DFT results

HfSiC₂ (space group R3m, No. 160)
functional: PET-MAD-S 1.6 (machine-learned potential)
ΔE_f: -0.14 eV/atom